crystal, symmetry, method, result
Ti4MoIr5, P4/mmm, r2SCAN, interband contribution to ε_2 at 0.5 eV 41; interband contribution to ε_2 at 0.75 eV 21; interband contribution to ε_2 at 1 eV 15; interband contribution to ε_2 at 1.25 eV 15; interband contribution to ε_2 at 1.5 eV 17; interband contribution to ε_2 at 2 eV 33
Co2Sb2Y, P4/nmm, r2SCAN, interband contribution to ε_2 at 0.5 eV 34; interband contribution to ε_2 at 0.75 eV 29; interband contribution to ε_2 at 1 eV 22; interband contribution to ε_2 at 1.25 eV 18; interband contribution to ε_2 at 1.5 eV 17; interband contribution to ε_2 at 2 eV 14
InMg5Sn6, Immm, r2SCAN, interband contribution to ε_2 at 3 eV 13; interband contribution to ε_2 at 5 eV 2.1
Al3La2Zn, P6_3/mmc, r2SCAN, interband contribution to ε_2 at 3 eV 15; interband contribution to ε_2 at 5 eV 8.6
Bi2La4SbTe, P2/m, r2SCAN+rVV10, interband contribution to ε_2 at 0.5 eV 1.2; interband contribution to ε_2 at 0.75 eV 0.37; interband contribution to ε_2 at 1 eV 0.40; interband contribution to ε_2 at 1.25 eV 2.7; interband contribution to ε_2 at 1.5 eV 5.9; interband contribution to ε_2 at 2 eV 9.3
MnNi2Zn2, C2/m, r2SCAN, interband contribution to ε_2 at 0.5 eV 25; interband contribution to ε_2 at 0.75 eV 17; interband contribution to ε_2 at 1 eV 17; interband contribution to ε_2 at 1.25 eV 20; interband contribution to ε_2 at 1.5 eV 22; interband contribution to ε_2 at 2 eV 17
AlLi2Pt2Zn3, P-4m2, r2SCAN, interband contribution to ε_2 at 3 eV 4.0; interband contribution to ε_2 at 5 eV 6.0
Ir3Zr7, P6_3mc, r2SCAN, interband contribution to ε_2 at 0.5 eV 107; interband contribution to ε_2 at 0.75 eV 72; interband contribution to ε_2 at 1 eV 48; interband contribution to ε_2 at 1.25 eV 34; interband contribution to ε_2 at 1.5 eV 30; interband contribution to ε_2 at 2 eV 23
Ni3PS, P21/m, r2SCAN, interband contribution to ε_2 at 0.5 eV 93; interband contribution to ε_2 at 0.75 eV 46; interband contribution to ε_2 at 1 eV 26; interband contribution to ε_2 at 1.25 eV 21; interband contribution to ε_2 at 1.5 eV 14; interband contribution to ε_2 at 2 eV 11
AgAu2RhSc4, R-3m, r2SCAN, interband contribution to ε_2 at 0.5 eV 60; interband contribution to ε_2 at 0.75 eV 26; interband contribution to ε_2 at 1 eV 15; interband contribution to ε_2 at 1.25 eV 10; interband contribution to ε_2 at 1.5 eV 8.3; interband contribution to ε_2 at 2 eV 6.4
AlAu3Sn, C2/m, r2SCAN, interband contribution to ε_2 at 3 eV 8.4; interband contribution to ε_2 at 5 eV 4.3
CaV2Ru3, P4/mmm, r2SCAN, interband contribution to ε_2 at 0.5 eV 43; interband contribution to ε_2 at 0.75 eV 54; interband contribution to ε_2 at 1 eV 48; interband contribution to ε_2 at 1.25 eV 49; interband contribution to ε_2 at 1.5 eV 36; interband contribution to ε_2 at 2 eV 41